{"formula": "InGaS2", "sg": "R3m", "xc": "DFT-LDA", "calculated minimum direct energy gap [eV]": 0.737}